Calculated properties

With r2SCAN+rVV10, we obtain for P4/nmm LaOBr(001) on P42/nmc HfO2(001) a work of separation of 0.22 J/m², a shortest distance across of 2.99 Å and an interface dipole of -0.20 eV.
With r2SCAN+rVV10, we obtain for P63/mmc Zn(0001) on C2 Ni5Ge3(100) a work of separation of 2.58 J/m², a shortest distance across of 2.37 Å and a contact potential of -0.60 eV.
Calculations on Hg0.25Cd0.75Se/MgSe on ZnTe(001) with HSE06 with spin–orbit coupling yield an electron barrier from the first layer into the second of 1.599 eV, a hole barrier from the first layer into the second of 0.877 eV, a theoretical first layer's gap of 0.912 eV and a theoretical second layer's gap of 3.387 eV.
With r2SCAN+rVV10, we obtain for the orthorhombic LaYO3(110)/hexagonal InN(10-10) interface a work of separation of 1.31 J/m², a shortest distance across of 2.07 Å and an interface dipole of -2.01 eV.
Calculations on CaSnO3/LaAl0.5In0.5O3 on SrTiO3(001) with a dielectric-dependent hybrid with spin–orbit coupling yield a hole barrier from the first layer into the second of -0.608 eV, a theoretical first layer's gap of 5.189 eV and a theoretical second layer's gap of 6.431 eV.
Calculations on Pm-3m TiIr3(100) on P42/nmc HfO2(001) with r2SCAN+rVV10 with HSE06 band edges (remark: this method failed a lab check: a barrier's change between two metals on one substrate) yield an electron barrier of 1.51 eV and a hole barrier of 4.80 eV.
Calculations on the D03 LaMg3(111)/hexagonal MoSe2(0001) interface with r2SCAN+rVV10 (remark: this method failed a lab check: work of separation) yield a work of separation of 1.11 J/m².
With r2SCAN+rVV10, we obtain for R-3m KPrO2(0001) on P-3m1 ZrS2(0001) a work of separation of 0.46 J/m², a shortest distance across of 3.31 Å and an interface dipole of -3.48 eV.
With r2SCAN+rVV10, we obtain for the Pt(001)/ZnO(10−10) (wurtzite type) interface (remark: this method failed a lab check: a work of adhesion's change between two substrates) a work of separation of 2.04 J/m², a work of adhesion (at most twice the metal's surface energy) of 2.04 J/m² and a contact angle of 101 degrees.
Calculations on CrPt on amorphous ZrO2 with DFT-r2SCAN (remark: a learned potential made the glass; this method failed a lab check: effective work function on HfO₂) yield an effective work function of 4.411 eV.
Calculations on a full-Heusler Co2FeGa(100)/cubic PbTiO3(100) Schottky contact with r2SCAN+rVV10 with HSE06 band edges (remark: this method failed a lab check: a barrier's change between two metals on one substrate) yield an electron barrier of 0.43 eV and a hole barrier of 2.28 eV.
Calculations on the Cu–Ta bimetal interface with DFT-r2SCAN yield an interface energy of 0.609 J/m² and a work of separation of 3.529 J/m².
Calculations on C49-TiSi2(021)/Si(110):P_Si, interface site (1.19×10¹⁴ atoms/cm²) with DFT-r2SCAN (remark: the contact is strongly strained; the reference site may not be converged; an idealized interface; this method failed its lab check) yield a segregation energy (from the interior of Si) of -1.13 eV, a segregation energy (from the interior of C49-TiSi2) of -0.61 eV and a partition energy (inside C49-TiSi2 less inside Si) of -0.52 eV.
With r2SCAN+rVV10, we obtain for Ta(110) on TiO2(001) (anatase structure) (remark: this method failed a lab check: a work of adhesion's change between two substrates) a work of separation of 2.81 J/m², a work of adhesion (at most twice the metal's surface energy) of 2.81 J/m² and a contact angle of 91 degrees.
Calculations on Ti3Ga on ZnO(000-1) with DFT-r2SCAN yield an interface energy of -6.27 J/m².
With HSE06 with spin–orbit coupling, we obtain for CdS0.5625Se0.4375/Zn0.9375Cd0.0625S0.3125Te0.6875 on InP(001) an electron barrier from the first layer into the second of 0.907 eV, a hole barrier from the first layer into the second of -0.908 eV, a theoretical first layer's gap of 1.697 eV and a theoretical second layer's gap of 1.696 eV.
Calculations on the cubic ScAl3(111)/hexagonal WS2(0001) interface with r2SCAN+rVV10 yield a shortest distance across of 2.64 Å and an interface dipole of 0.14 eV.
With r2SCAN+rVV10 with HSE06 band edges, we obtain for a stannite-type Ag2ZnSnS4(001)/tetragonal AgTcO4(001) stack a valence offset (film less substrate) of 1.72 eV and a conduction offset (film less substrate) of 0.53 eV.
Calculations on the tetragonal Ba2SnO4(001)/body-centered cubic Ag3PO4(100) interface with r2SCAN+rVV10 yield a work of separation of 0.93 J/m², a shortest distance across of 2.19 Å and an interface dipole of -2.31 eV.
Calculations on a film of W on AlP(001) with DFT-r2SCAN yield an interface energy of 2.04 J/m².
With r2SCAN+rVV10 with HSE06 band edges, we obtain for P-4m2 AlGaAs2(100) [zincblende (110)] on R-3m NaLuS2(10-14) a valence offset (film less substrate) of 1.75 eV and a conduction offset (film less substrate) of 0.26 eV.
Calculations on the interface of YAlO3 with Sr0.5Ca0.5Ti0.25Ge0.75O3 grown on YAlO3(001) with a dielectric-dependent hybrid with spin–orbit coupling (remark: this method failed a lab check: barrier for electrons) yield an electron barrier from the first layer into the second of -2.785 eV.
With DFT-r2SCAN, we obtain for Be_Al, Be_Ga or Be_In at the In0.5Al0.5P/In0.5Ga0.5P(001) interface (1.55×10¹⁴ atoms/cm²) an energy relative to the main interface site (in place of In, in the interior of In0.5Ga0.5P) of 0.02 eV, an energy relative to the main interface site (in place of Ga, in the interior of In0.5Ga0.5P) of -0.03 eV, an energy relative to the main interface site (in place of Ga, in the eighth atomic layer of In0.5Ga0.5P) of -0.03 eV, an energy relative to the main interface site (in place of In, in the fourth atomic layer of In0.5Ga0.5P) of 0.06 eV, an energy relative to the main interface site (in place of Ga, in the fourth atomic layer of In0.5Ga0.5P) of 0.00 eV and an energy relative to the main interface site (in place of Ga, in the second atomic layer of In0.5Ga0.5P) of 0.03 eV.
Calculations on the face-centered cubic Al(110)/trigonal BaZnO2(01-12) interface with r2SCAN+rVV10 (remark: this method failed a lab check: work of separation) yield a work of separation of 1.76 J/m².
With a dielectric-dependent hybrid with spin–orbit coupling, we obtain for the interface of KTaO3 with LaAl0.25Ga0.75O3 grown on SrTiO3(001) a hole barrier from the first layer into the second of -0.227 eV, a theoretical first layer's gap of 3.854 eV and a theoretical second layer's gap of 5.949 eV.
With HSE06 with spin–orbit coupling, we obtain for AlAs0.75Sb0.25/Ge on ZnSe0.9375Te0.0625(110) (remark: this method failed a lab check: barrier for electrons) an electron barrier from the first layer into the second of 0.079 eV.
Calculations on C49-TiSi2(010)/Si(001):In_Si, interface site (0.84×10¹⁴ atoms/cm²) with DFT-r2SCAN (remark: a nearly equal site gives another shift; an idealized interface; this method failed its lab check) yield a shift of the electron barrier (doped less clean) of 0.10 eV.
Calculations on a film of HfNi2Si2 on InAlAs2(001) with r2SCAN with HSE06 band edges (remark: this method failed its lab check) yield an electron barrier of 0.63 eV and a hole barrier of 0.73 eV.
Calculations on a film of SrVO3 on Si(111) with DFT-r2SCAN yield an interface energy of -1.08 J/m².
With dielectric-dependent PBE0, we obtain for an a-Al0.6Y0.4O1.5 gate dielectric on 3C-SiC (remark: a learned potential made the glass; this method failed its lab check) a theoretical insulator gap of 6.636 eV.
Calculations on Pt(001)/GaAs(001) interface with Se on the As site (0.78×10¹⁴ atoms/cm²) with DFT-r2SCAN (remark: an idealized interface; this method failed its lab check on Si and Ge) yield a shift of the electron barrier (doped less clean) of 0.03 eV.
With r2SCAN+rVV10, we obtain for the Pb(001)/NiSi(011) (MnP type) interface a work of separation of 1.45 J/m², a work of adhesion (at most twice the metal's surface energy) of 0.93 J/m², a contact angle of 0 degrees and a spacing of 2.05 Å.